Calculated properties

## Mo2TeSe3 [P3m1, #156]
r2SCAN+rVV10 results
1D u_rms(Mo) at 298 K: 0.069 Å
1D u_rms(Te) at 298 K: 0.075 Å
1D u_rms(Se) at 298 K: 0.077 Å

## ZnIn2GeN4 [I-42m, #121], at 600 K
r2SCAN results
phonon thermal conductivity: 17 W/m-K
isotopically pure κph: 17 W/m-K
phonon thermal conductivity κph in grains of size 100 nm: 8.9 W/m-K
lattice thermal diffusivity: 6.0 mm²/s
CV per unit volume: 2.85 MJ/(m³ K)
heat-capacity-weighted anharmonic linewidth-to-frequency ratio in percent: 1.7

## LiN3 [C2/m, #12], conduction electrons
HSE06 with spin–orbit coupling results
(PF/τ)_max (300 K): 15 ×10¹⁰ W/(m K² s)
(PF/τ)_max (600 K): 48 ×10¹⁰ W/(m K² s)
(PF/τ)_max (900 K): 76 ×10¹⁰ W/(m K² s)

## RbAcSnS4 [P21/m, #11]
r2SCAN+rVV10 results
remark: has imaginary modes; without LO-TO splitting
highest optical phonon frequency at Γ: 384 cm⁻¹

## SrGa2As2 [P2/m]
HSE06 with spin–orbit coupling results
thermopower S (undoped, T = 600 K): -290 uV/K
thermopower S (undoped, T = 900 K): -175 uV/K

## RhPS [Pca21, #29]
r2SCAN results
calculated smallest direct band-gap energy Eg,dir: 1.96 eV

## TaSbO4 [Pnna], electrons
HSE06 with spin–orbit coupling results
(PF/τ)_max (300 K): 15 ×10¹⁰ W/(m K² s)
(PF/τ)_max (600 K): 35 ×10¹⁰ W/(m K² s)
(PF/τ)_max (900 K): 48 ×10¹⁰ W/(m K² s)

## Cs2KMn(CN)6 [P21/c, #14]
r2SCAN and HSE06 results
maximum polar LO phonon wavenumber: 2163 cm⁻¹